PBEsol+SOC predicts that Al4Co4Ge3Si (#107) (remark: doubtful: it includes the strain energy of another functional's geometry) has an energy of mixing from CoAlGe and CoAlSi in the P4/nmm structure of 3.310 meV/atom.